Computed values

Y_Al point defect close to the interface of amorphous Al2O3 on amorphous In3GaZn2O8, interface 1, depth 0.5 Å into a-In3GaZn2O8, 5 oxygen neighbors / HISS (remark: one site in one model; shallow levels aren't counted) / stable charge state q for any E_F in the a-In3GaZn2O8 gap: 0.00 e
an O vacancy near the interface of amorphous HfO2 on amorphous In3GaZn2O8, 3.4 Å into the amorphous HfO2 from interface 1, at a site bonded to 3 Hf / HISS (remark: one site in one model; shallow levels aren't counted; the defect moves or rebonds away from this site; a lower structure may be missing) / stable charge state q for any E_F in the a-In3GaZn2O8 gap: 2 e